Simulation summary

Q: What does HSE06 hybrid DFT give for tetragonal SnScMg₂ (P4/mmm) (+1.2% biaxial strain in the (001) plane)?
A: The computed E_gap is 0.00 eV.

Task: estimate the SevenNet-0 (machine-learned potential) result for NiAg2In4 (R-3m).
Answer: elastic stiffness constant C44 24.28 GPa, Hill-averaged Poisson ratio 0.412, v_L (polycrystal) 3.082 km s⁻¹, shear sound speed (polycrystalline) 1.194 km s⁻¹ and θ_D from elastic constants 143.3 K

Task: estimate the r2SCAN meta-GGA result for trigonal VWN (P3m1).
Answer: mass density 12.14 g cm⁻³, average nearest-neighbor distance ⟨d_NN⟩ 2.042 Å, a 2.920 Å, c 4.609 Å and average nearest-neighbor distance at the 3-coordinate W site 2.127 Å

Task: estimate the r2SCAN meta-GGA result for tetragonal InAuAg₂ (P4/mmm).
Answer: E_f -0.11 eV atom⁻¹

Task: estimate the DFT-LDA result for tetragonal ordered Sc₀.₂Ga₀.₈N (I4̄m2).
Answer: mean atomic volume 11.6 Å^3/atom

Q: What does DFT (PBEsol) give for orthorhombic NiPtMo₂ (Cmmm)?
A: The mean atomic volume is 13.9 Å^3/atom.

Task: estimate the PBEsol+DMFT result for NiGaAs (P4/nmm).
Answer: maximum dynamically screened moment of a d shell in the paramagnetic state 0.055 Bohr magnetons, maximum equal-time d-shell moment 0.963 Bohr magnetons and effective mass enhancement 1.134

Task: estimate the MACE-MPA-0 (machine-learned potential) result for rhombohedral SnY₂CaO₆ (R3) (+3% biaxial strain in the (10-10) plane).
Answer: lowest Γ-point phonon frequency excluding acoustic modes (imaginary reported as negative) 128.0 cm-1

Task: estimate the HSE06+BSE result for triclinic ordered MgSi₀.₇₅Ge₀.₂₅N₂ (P1) (+1.2% uniaxial strain along [010]).
Answer: RI at 589 nm (incl. excitons) 2.206

Q: What does DFT (PBEsol) give for monoclinic FeCaOTe (P2₁/m) (remark: doubtful: differences from other cells or methods may come from unequal k-meshes, smearings or other settings)?
A: The maximum atom-resolved spin moment is 2.904 Bohr magnetons.

Task: estimate the rVV10 result for hexagonal Sb₂Te (P3̄m1) (+0.75% biaxial strain in the (10-10) plane).
Answer: mean density of states in a window of roughly ±0.2 eV centred on E_F 0.063 states/eV per atom, total energy per atom referenced to zero strain 0.637 meV per atom and average in-plane normal stress (+ tensile, − compressive) 0.393 GPa

Q: What does DFT (PBEsol) give for RbCrF6 (R-3)?
A: The lowest Γ-point phonon frequency excluding acoustic modes (imaginary reported as negative) is 30.09 cm-1.

Task: estimate the DFT (PBEsol) result for orthorhombic PtHfSi (Pnma).
Answer: G_H 111.2 GPa, isotropic Young's modulus in the Voigt–Reuss–Hill (VRH) scheme 283.6 GPa, Hill-averaged Poisson ratio 0.275, v_L (polycrystal) 5.036 km s⁻¹, shear sound speed (polycrystalline) 2.807 km s⁻¹ and θ_D from elastic constants 371.2 K

Task: estimate the vdW-DF-cx result for rhombohedral Zn₂AuBa (R3̄m).
Answer: E_f -0.36 eV atom⁻¹

Q: What does r2SCAN+D3(BJ) give for monoclinic V₃Ti₂C₄ (C2/m) (at 12 GPa)?
A: The mean density of states in a window of roughly ±0.2 eV centred on E_F is 0.384 states/eV per atom.

Q: What does SevenNet-l3i5 (machine-learned potential) give for tetragonal ZnBaGe (P4/nmm)?
A: The maximum phonon frequency at Γ (simulation cell) is 130.3 cm-1.

Q: What does PBEsol+DMFT give for A15 vanadium-gallium (-1.5% biaxial strain in the (001) plane)?
A: The maximum dynamically screened moment of a d shell in the paramagnetic state is 0.434 Bohr magnetons, the maximum equal-time d-shell moment is 1.925 Bohr magnetons and the effective mass enhancement is 1.380.

Q: What does DFT (PBEsol) give for BAl4As4Sb (I-4m2)?
A: The computed E_g^dir is 0.343 eV.

Task: estimate the r2SCAN+rVV10 result for trigonal VSn₂S₃Se₃ (P3m1) (at 1 GPa).
Answer: mean density of states in a window of roughly ±0.2 eV centred on E_F 0.254 states/eV per atom, spin polarization near E_F 75.28 % and maximum atom-resolved spin moment 1.424 Bohr magnetons

Q: What does HSE06 hybrid DFT give for rhombohedral AuNa₃C₄N₄ (R3c)?
A: The B_0 is 20 GPa.

Task: estimate the evGW0@r2SCAN result for cubic AgCaSrAs (F4̄3m) (remark: doubtful: the gap is so narrow that the bands may be crossed or inverted).
Answer: computed E_g^dir 0.110 eV

Task: estimate the DFT (PBEsol) result for orthorhombic ZrHf₃CN₃ (Pmm2) (remark: without LO-TO splitting).
Answer: highest optical phonon frequency at Γ 613 cm-1

Task: estimate the rSCAN result for tetragonal GaPdRuTi (I4̄m2).
Answer: computed E_gap 0.00 eV

Q: What does r2SCAN+SOC give for orthorhombic AuLa₂Si (Pmmm)?
A: The E_f is -0.73 eV atom⁻¹.

Q: What does DFT (PBEsol) give for monoclinic ordered LaP₀.₂₅As₀.₂₅Sb₀.₅ (P2/m) (+1% uniaxial strain along [001]) (remark: without LO-TO splitting)?
A: The highest optical phonon frequency at Γ is 206 cm-1.

Task: estimate the HSE06 hybrid DFT result for hexagonal Ga₃Pd₂Sc₃Si (P6̄2m) (remark: doubtful).
Answer: mean density of states in a window of roughly ±0.2 eV centred on E_F 0.231 states/eV per atom

Task: estimate the DFT (PBEsol) result for tetragonal AlGa₂Ni₃ (P4/mmm).
Answer: ρ_0 × λ (∥ c) 8.190 10⁻¹⁶ Ω m²

Task: estimate the DFT (PBEsol) result for rhombohedral Zr₃CN (R32).
Answer: mean density of states in a window of roughly ±0.2 eV centred on E_F 0.758 states/eV per atom, G_H 99.27 GPa, isotropic Young's modulus in the Voigt–Reuss–Hill (VRH) scheme 255.1 GPa, elastic stiffness constant C11 324.1 GPa, elastic stiffness constant C12 150.6 GPa and elastic stiffness constant C13 119.5 GPa

Q: What does r2SCAN meta-GGA give for rhombohedral NaInO₂ (sodium indate) (R3̄m)?
A: The computed E_g^dir is 2.767 eV.
When it is measured, the band gap is 3.9 eV (powder).

Q: What does r2SCAN+D4 give for chalcopyrite lithium indium selenide?
A: The mean atomic volume is 26.0 Å^3/atom.

Task: estimate the HISS result for Ba2ZnF6 (P-3m1) (+0.75% uniaxial strain along [0001]).
Answer: computed E_g^dir 9.453 eV

Q: What does PBE0 give for cubic ordered RaZr₀.₅Ti₀.₅O₃ (Fm3̄m) (remark: doubtful: it includes the strain energy of another functional's geometry)?
A: The energy of mixing ΔE_mix (reference states: RaTiO₃ and RaZrO₃, both in space group Pm3̄m) is -7.207 meV per atom.